Relaxed structures from a DFT study of the step Ru(dmbd)(CO)3 → Ru(dmbd)(CO)2* + CO* (dmbd = 2,3-dimethylbutadiene) on bare W(110)

They can include metastable forms, forms that only their symmetry keeps from distorting, and reference structures, such as a clean host or a free molecule. Many lattices were held, and may come from another functional. Learned potentials proposed many of the starting structures, and made any amorphous part.

A slab (9 C, 10 H, 3 O, 1 Ru and 64 W atoms), relaxed in r2SCAN+rVV10 with the first 32 atoms held:
87
Lattice="10.9511 0 0 -3.6504 10.3248 0 0 0 22" pbc="T T F"
W 0.913 1.291 4.75
W 3.65 1.291 4.75
W 6.388 1.291 4.75
W 9.126 1.291 4.75
W 0 3.872 4.75
W 2.738 3.872 4.75
W 5.475 3.872 4.75
W 8.213 3.872 4.75
W -0.913 6.453 4.75
W 1.825 6.453 4.75
W 4.563 6.453 4.75
W 7.301 6.453 4.75
W -1.825 9.034 4.75
W 0.913 9.034 4.75
W 3.65 9.034 4.75
W 6.388 9.034 4.75
W 0 0 6.985
W 2.738 0 6.985
W 5.476 0 6.985
W 8.213 0 6.985
W -0.913 2.581 6.985
W 1.825 2.581 6.985
W 4.563 2.581 6.985
W 7.301 2.581 6.985
W -1.825 5.162 6.985
W 0.913 5.162 6.985
W 3.65 5.162 6.985
W 6.388 5.162 6.985
W -2.738 7.744 6.985
W 0 7.744 6.985
W 2.738 7.744 6.985
W 5.475 7.744 6.985
W 0.917 1.289 9.227
W 3.644 1.271 9.21
W 6.38 1.271 9.229
W 9.113 1.302 9.232
W 0.012 3.866 9.235
W 2.739 3.869 9.212
W 5.512 3.89 9.184
W 8.231 3.879 9.21
W 1.828 6.447 9.227
W 7.316 6.445 9.226
W -0.897 6.458 9.207
W 4.567 6.462 9.21
W -1.84 9.009 9.186
W 0.888 9.027 9.21
W 3.62 9.045 9.24
W 6.372 9.044 9.217
W 4.569 2.689 11.331
W 8.211 7.737 11.345
W 0.005 7.769 11.34
W 7.276 10.302 11.335
W -0.858 2.522 11.376
W 0.948 5.114 11.359
W -1.794 5.194 11.422
W 3.655 5.173 11.358
W 6.354 5.184 11.359
W 2.717 7.746 11.357
W 5.476 7.712 11.356
W -0.923 10.269 11.375
W 5.459 0.015 11.543
W 1.802 2.558 11.472
W 7.346 2.659 11.46
W 4.607 10.247 11.475
C 3.799 1.34 12.745
C 8.39 3.646 12.815
O 2.494 1.2 13.112
C 6.823 0.37 13.205
O 9.072 4.394 13.552
O 4.317 10.308 13.575
Ru 5.516 1.722 13.704
H 5.643 5.132 14.348
H 3.591 4.526 14.663
H 2.517 3.151 14.971
H 7.285 4.837 14.961
H 7.952 2.51 15.107
C 6.227 4.67 15.153
C 6.937 2.212 15.346
C 5.927 3.211 15.317
C 3.405 3.678 15.326
H 3.37 0.965 15.435
C 4.573 2.747 15.426
C 4.383 1.339 15.536
H 6.869 1.362 16.017
H 5.039 0.727 16.145
H 5.964 5.199 16.078
H 3.176 4.079 16.321

A slab (9 C, 10 H, 3 O, 1 Ru and 64 W atoms), relaxed in rev-vdW-DF2 with the first 32 atoms held:
87
Lattice="10.9511 0 0 -3.6504 10.3248 0 0 0 22" pbc="T T F"
W 0.913 1.291 4.75
W 3.65 1.291 4.75
W 6.388 1.291 4.75
W 9.126 1.291 4.75
W 0 3.872 4.75
W 2.738 3.872 4.75
W 5.475 3.872 4.75
W 8.213 3.872 4.75
W -0.913 6.453 4.75
W 1.825 6.453 4.75
W 4.563 6.453 4.75
W 7.301 6.453 4.75
W -1.825 9.034 4.75
W 0.913 9.034 4.75
W 3.65 9.034 4.75
W 6.388 9.034 4.75
W 0 0 6.985
W 2.738 0 6.985
W 5.476 0 6.985
W 8.213 0 6.985
W -0.913 2.581 6.985
W 1.825 2.581 6.985
W 4.563 2.581 6.985
W 7.301 2.581 6.985
W -1.825 5.162 6.985
W 0.913 5.162 6.985
W 3.65 5.162 6.985
W 6.388 5.162 6.985
W -2.738 7.744 6.985
W 0 7.744 6.985
W 2.738 7.744 6.985
W 5.475 7.744 6.985
W 0.917 1.289 9.238
W 3.645 1.272 9.222
W 6.378 1.273 9.242
W 9.111 1.302 9.24
W 0.011 3.865 9.244
W 2.738 3.869 9.223
W 5.511 3.889 9.192
W 8.229 3.878 9.219
W 1.829 6.448 9.237
W 7.315 6.446 9.235
W -0.898 6.456 9.218
W 4.567 6.461 9.22
W -1.84 9.008 9.193
W 0.889 9.028 9.222
W 3.62 9.046 9.25
W 6.371 9.043 9.226
W -0.857 2.521 11.397
W 4.568 2.695 11.35
W 0.948 5.119 11.381
W -1.796 5.194 11.44
W 3.655 5.177 11.382
W 6.354 5.184 11.382
W 2.717 7.746 11.382
W 5.476 7.709 11.382
W 8.21 7.74 11.369
W 0.005 7.769 11.366
W -0.922 10.266 11.396
W 7.281 10.295 11.357
W 1.799 2.56 11.494
W 7.345 2.655 11.487
W 4.609 10.252 11.481
W 5.462 0.018 11.574
C 3.82 1.321 12.771
C 8.422 3.632 12.846
O 2.498 1.2 13.136
C 6.842 0.372 13.232
O 9.097 4.385 13.595
O 4.34 10.295 13.603
Ru 5.529 1.73 13.736
H 5.656 5.164 14.376
H 3.578 4.54 14.645
H 2.494 3.174 15.025
H 7.305 4.862 15.004
H 7.966 2.515 15.159
C 6.237 4.694 15.19
C 3.401 3.71 15.346
C 6.94 2.222 15.392
C 5.931 3.232 15.351
H 3.356 0.98 15.462
C 4.57 2.771 15.452
C 4.376 1.359 15.57
H 6.866 1.373 16.078
H 5.968 5.228 16.121
H 5.029 0.744 16.195
H 3.195 4.151 16.339

A slab (9 C, 10 H, 3 O, 1 Ru and 64 W atoms), relaxed in PBEsol with the first 32 atoms held:
87
Lattice="10.9511 0 0 -3.6504 10.3248 0 0 0 22" pbc="T T F"
W 0.913 1.291 4.75
W 3.65 1.291 4.75
W 6.388 1.291 4.75
W 9.126 1.291 4.75
W 0 3.872 4.75
W 2.738 3.872 4.75
W 5.475 3.872 4.75
W 8.213 3.872 4.75
W -0.913 6.453 4.75
W 1.825 6.453 4.75
W 4.563 6.453 4.75
W 7.301 6.453 4.75
W -1.825 9.034 4.75
W 0.913 9.034 4.75
W 3.65 9.034 4.75
W 6.388 9.034 4.75
W 0 0 6.985
W 2.738 0 6.985
W 5.476 0 6.985
W 8.213 0 6.985
W -0.913 2.581 6.985
W 1.825 2.581 6.985
W 4.563 2.581 6.985
W 7.301 2.581 6.985
W -1.825 5.162 6.985
W 0.913 5.162 6.985
W 3.65 5.162 6.985
W 6.388 5.162 6.985
W -2.738 7.744 6.985
W 0 7.744 6.985
W 2.738 7.744 6.985
W 5.475 7.744 6.985
W 0.917 1.287 9.212
W 3.645 1.271 9.195
W 6.378 1.273 9.216
W 9.111 1.303 9.215
W 0.012 3.866 9.219
W 2.739 3.869 9.197
W 5.514 3.892 9.169
W 8.231 3.879 9.191
W 1.829 6.447 9.211
W 7.317 6.445 9.21
W -0.895 6.458 9.191
W 4.568 6.462 9.194
W -1.842 9.007 9.167
W 0.888 9.029 9.196
W 3.618 9.045 9.222
W 6.369 9.044 9.199
W -0.854 2.523 11.344
W 4.572 2.704 11.3
W 0.953 5.12 11.326
W 3.657 5.18 11.328
W 6.355 5.187 11.331
W -2.738 7.741 11.311
W 2.718 7.746 11.325
W 5.476 7.712 11.324
W 0.008 7.769 11.31
W -0.925 10.266 11.344
W 7.28 10.297 11.303
W 1.804 2.555 11.435
W 7.35 2.657 11.437
W -1.793 5.196 11.389
W 4.608 10.249 11.431
W 5.456 0.027 11.526
C 3.838 1.301 12.696
C 8.448 3.631 12.763
C 6.85 0.399 13.142
O 2.515 1.203 13.055
O 9.132 4.397 13.498
O 4.348 10.321 13.519
Ru 5.531 1.731 13.66
H 5.719 5.168 14.228
H 3.656 4.631 14.56
H 2.533 3.278 14.885
H 7.37 4.834 14.853
H 7.966 2.469 15.047
C 6.297 4.694 15.049
C 5.955 3.251 15.229
C 3.446 3.785 15.236
C 6.93 2.21 15.287
C 4.587 2.827 15.34
H 3.344 1.058 15.366
C 4.373 1.42 15.47
H 6.83 1.385 16.003
H 6.046 5.254 15.971
H 5.012 0.806 16.115
H 3.227 4.206 16.237
